* TaRu intermetallic [P4/mmm], +1.2% uniaxial strain along [100]: WC density of states within about 0.2 eV of the Fermi level 1.002 states/eV per atom, mean Fermi velocity 4.822 10⁵ m/s, energy relative to the unstrained cell 1.571 meV/atom, uniaxial stress, positive in tension 2.371 GPa
* AuCrS2 [P-3m1], on the lattice of AuCrSe2: r²SCAN+rVV10 density of states within about 0.2 eV of the Fermi level 0.171 states/eV per atom, mean Fermi velocity 3.352 10⁵ m/s, spin polarisation near the Fermi level 56.97 %, largest spin moment on one atom 3.350 μB